Simulation summary

Formula & Space group & Functional & Formation energy [eV/atom] \\
\hline
HfTi$_2$Ni$_9$ & #160 & GGA-PBE & -0.48 \\